Simulation summary

At the DFT (r2SCAN) level, monoclinic In2AlGaS4 in C2, no. 5 (33% unlike-species pairs, C2 ordering) shows a ρ of 3.808 g/cm3, a mean NN distance of 2.437 Å, an a-axis length of 19.38 Å, a lattice parameter b of 8.273 Å, a lattice parameter c of 8.090 Å and a conventional unit cell angle β of 113.5 °.
According to hybrid DFT (HSE06), CaZnV2O7 in C2 has a ΔEf of -2.5 eV atom⁻¹.